Crystal & Case & Method & Remark & log10 of the reactive sticking coefficient at 300 °C \\
\hline
Mo((CH$_3$)$_3$CN)2Cl$_2$* → Mo((CH$_3$)$_3$CN)2Cl* + Cl* on Mo(110) with 14.3 Al nm⁻² preadsorbed & slab area 1.75 × 10⁻¹⁴ cm² per cell & harmonic transition-state theory on RPBE//rev-vdW-DF2 & may be too fast, as any rise to the separated fragments isn't counted & -6.9 \\